PBEsol run on TiNbCo₅Al (P4/mmm, tetragonal), neutral Nb_Al center, cell size N_atoms = 32 finished: density of states within about 0.4 eV of the Fermi level = 0.794 states/eV per atom, spin polarisation near the Fermi level = -4.34 %, net spin moment of the cell = 1.061 μB, largest spin moment on one atom = 0.172 μB
HSE12s run on B₁₃C₂ (R-3m, rhombohedral), N_B center (next to 5 B and 1 C), 1/52 substitution finished: density of states within about 0.4 eV of the Fermi level = 0.136 states/eV per atom
PBEsol run on ZrTaIr₆ (P4/mmm, tetragonal) finished: density of states within about 0.4 eV of the Fermi level = 0.556 states/eV per atom
HSE06 run on PdAl₅ (I4/mcm, tetragonal) finished: density of states within about 0.4 eV of the Fermi level = 0.220 states/eV per atom
HSE12s run on Ti₂Pt₃Pd₃ (P6₃/mmc, hexagonal) finished: density of states within about 0.4 eV of the Fermi level = 0.194 states/eV per atom
HSE03 run on Pt₃Cu₂Al₁₀ (I4/mmm, tetragonal) finished: density of states within about 0.4 eV of the Fermi level = 0.321 states/eV per atom
HSEsol run on Mg₂Cu₃Ge (P6₃/mmc, hexagonal), Cd_Mg center, 1/12 substitution finished: density of states within about 0.4 eV of the Fermi level = 0.164 states/eV per atom
PBEsol run on SnSi₆C (P3m1, trigonal) (remark: doubtful: the k-mesh, or the interpolation on it, may be too coarse) finished: density of states within about 0.4 eV of the Fermi level = 0.172 states/eV per atom
BEEF-vdW run on Heusler NbRu₂Al finished: density of states within about 0.4 eV of the Fermi level = 0.114 states/eV per atom
r²SCAN run on Ba₂InReO₆ (Fm-3m, cubic), Cd_In center, 1/4 substitution finished: density of states within about 0.4 eV of the Fermi level = 0.295 states/eV per atom, spin polarisation near the Fermi level = 99.35 %, net spin moment of the cell = 7 μB, largest spin moment on one atom = 1.619 μB
BEEF-vdW run on Y₃CuO(100) surface (Cmcm, orthorhombic), 5.3 Å slab finished: density of states within about 0.4 eV of the Fermi level = 1.075 states/eV per atom
r²SCAN run on Sc₆InAl₅ (C2/m, monoclinic) finished: density of states within about 0.4 eV of the Fermi level = 0.494 states/eV per atom
PBEsol run on CaIrGa4 (Pmma), Ge substituting for Ga (next to 2 Ca, 8 Ga and 2 Ir), 1 in 16 finished: density of states within about 0.4 eV of the Fermi level = 0.206 states/eV per atom
r²SCAN+D3(BJ) run on Ta₂PdS₆ (C2/m, monoclinic), Ge_S center (site 3 of 3), 1/18 substitution finished: density of states within about 0.4 eV of the Fermi level = 0.221 states/eV per atom
HSE06 run on BaSrCa₂Cu (P2/m, monoclinic), Lu_Ba center, 1/6 substitution finished: density of states within about 0.4 eV of the Fermi level = 0.873 states/eV per atom
HISS run on Hf2Te3Se5 (Pm) finished: density of states within about 0.4 eV of the Fermi level = 0.074 states/eV per atom, energy of mixing from HfTe4 and HfSe4 in the P4/mcc structure = 3.413 meV/atom
r²SCAN run on Sr₂Zn₄InAl₃ (P-4m2, tetragonal), neutral Alᵢ center, cell size N_atoms = 30 finished: density of states within about 0.4 eV of the Fermi level = 0.305 states/eV per atom
PBEsol run on U₂FeS₅ (C2/c, monoclinic), As_S center (3-fold site), 1/20 substitution finished: density of states within about 0.4 eV of the Fermi level = 1.408 states/eV per atom, spin polarisation near the Fermi level = 59.47 %, net spin moment of the cell = 15.02 μB, largest spin moment on one atom = 1.444 μB
PBEsol run on Zr₄C₂SbS (P-6m2, hexagonal), Hf_Zr center (site 1 of 2), 1/16 substitution finished: density of states within about 0.4 eV of the Fermi level = 0.369 states/eV per atom
r²SCAN+rVV10 run on MnAsSe₄, neutral Se_As center in a sheet, cell size N_atoms = 36 finished: density of states within about 0.4 eV of the Fermi level = 0.261 states/eV per atom, spin polarisation near the Fermi level = 13.14 %, net spin moment of the cell = 15.02 μB, largest spin moment on one atom = 3.144 μB
HSE06 run on La₂Au₄CuGa₃ (P-4m2, tetragonal), Pd_Au center (site 3 of 3), 12.5% Pd substitution finished: density of states within about 0.4 eV of the Fermi level = 0.480 states/eV per atom
LDA run on SrAuZnSi₂ (I-4m2, tetragonal), neutral V_Sr center, cell size N_atoms = 25 finished: density of states within about 0.4 eV of the Fermi level = 0.290 states/eV per atom
r²SCAN-L run on indium(II) telluride-II, Sb_In center, 12.5% Sb substitution (remark: doubtful: the k-mesh, or the interpolation on it, may be too coarse) finished: density of states within about 0.4 eV of the Fermi level = 0.456 states/eV per atom
HSEsol run on Pt2Ni2Cu2Al9 (P-3m1), neutral Ni vacancy, 45-atom cell finished: density of states within about 0.4 eV of the Fermi level = 0.194 states/eV per atom